First-principles data

[r2SCAN] Sr₃Ir₂In₃ in C2/m, No. 12: zz component of the Ir electric-field-gradient tensor in its principal axis system = 15.5 ×10²¹ V/m², electric field gradient asymmetry η at the iridium nucleus = 0.29, absolute value of the nuclear quadrupole coupling constant of iridium = 305 MHz, Ir NQR frequency ν_NQR (highest line) = 155 MHz
[r2SCAN] La12Co6Sn in Im-3: Curie–Weiss temperature = 148 K
[r2SCAN+rVV10] Ag2CdSnSeS3 in Cm: Ag root mean square displacement (1D RMSD) at 298 K = 0.231 angstrom, Cd root mean square displacement (1D RMSD) at 298 K = 0.159 angstrom, Sn root mean square displacement (1D RMSD) at 298 K = 0.120 angstrom, Se root mean square displacement (1D RMSD) at 298 K = 0.164 angstrom, S root mean square displacement (1D RMSD) at 298 K = 0.150 angstrom
[r2SCAN with HSE06 band edges] TiSn3O8 in Immm, Sb on Sn's site, site 2b at 0 0.5 0.5, in the growth that favours it most: formation energy for EF in the middle of the band gap = -0.93 eV
[HSE06] K₂SeBr₆ in P4/mnc, No. 128, hydrogen in an interstitial position (Hᵢ) (remark: further charges may be stable): charge-state transition level (+1/-1) referenced to the VBM = 1.61 eV, charge-state transition level (+1/-1) under the CBM = 0.86 eV
[r2SCAN with spin–orbit coupling] VMoAs₄ in Cm, No. 8: MAE per unit volume = 0.0030 MJ/m³, magneto-crystalline anisotropy energy E_MCA = 0.0019 meV per magnetic atom
[r2SCAN shifted to the HSE06 gap] CaAgZnF6 in P42nm: photon energy hν at the 10 per micron onset of direct absorption = 2.56 eV
[HSE06] WMoS₄ in Amm2, No. 38, nickel atom occupying a tungsten lattice site (NiW): charge-state transition level (-1/-2) under the CBM = 0.48 eV
[r2SCAN] Cr₅Rh₆Ir in Immm, No. 71: zz component of the Ir electric-field-gradient tensor in its principal axis system = -5.47 ×10²¹ V/m², electric field gradient asymmetry η at the iridium nucleus = 0.86, absolute value of the nuclear quadrupole coupling constant of iridium = 108 MHz, Ir NQR frequency ν_NQR (highest line) = 60.3 MHz
[r2SCAN] AgAu in Pmma, No. 51: zz component of the Au electric-field-gradient tensor in its principal axis system = -5.00 ×10²¹ V/m², electric field gradient asymmetry η at the gold nucleus = 0.25, absolute value of the nuclear quadrupole coupling constant of gold = 66.2 MHz, Au NQR frequency ν_NQR (highest line) = 33.4 MHz
[r2SCAN] Sc2FeGa in P4/mmm: width of the magnon spectrum = 737 meV, fastest spin-wave speed = 41 km/s, lowest spin-wave speed c_min = 23 km/s
[r2SCAN] Nb2Ir2Au in P4/mbm, 197Au Mössbauer spectrum: Au Mössbauer ΔEQ = 1.37 mm/s, zz component of the Au electric-field-gradient tensor in its principal axis system = 12.9 ×10²¹ V/m², electric field gradient asymmetry η at the gold nucleus = 0.00
[r2SCAN] Zr₃IrAu₂Zn₃ in P6̄2m, No. 189: absolute value of the nuclear quadrupole coupling constant of iridium = 726 MHz, Ir NQR frequency ν_NQR (highest line) = 363 MHz, zz component of the Au electric-field-gradient tensor in its principal axis system = 31.6 ×10²¹ V/m², electric field gradient asymmetry η at the gold nucleus = 0.00, absolute value of the nuclear quadrupole coupling constant of gold = 418 MHz, Au NQR frequency ν_NQR (highest line) = 209 MHz
[r2SCAN+rVV10] cubic LaNi₂(111)/orthorhombic cobalt monoboride (001): Φ(LaNi₂) − Φ(CoB) = -1.77 eV
[HSE06] Nb₂Br₈Cl in P1̄, No. 2: largest magnitude of the magnetisation integrated over one Nb-centred atomic sphere = 0.52 μB
[r2SCAN] Zr₃Ir₂ in P3̄m1, No. 164, 193Ir Mössbauer effect: Ir Mössbauer ΔEQ = 0.20 mm/s, zz component of the Ir electric-field-gradient tensor in its principal axis system = 1.27 ×10²¹ V/m², electric field gradient asymmetry η at the iridium nucleus = 0.00